compound, space group, system, method, theoretical electronic band gap [eV]
CrRh2Te4 (0 0 1), C2/m, 11.8 Å thick film, r2SCAN, 0.00